DFT results

(001)-oriented CoPd surface (space group No. 227), 3.8 Å thick | MEAM (force field) | E_surf 1.94 J m⁻²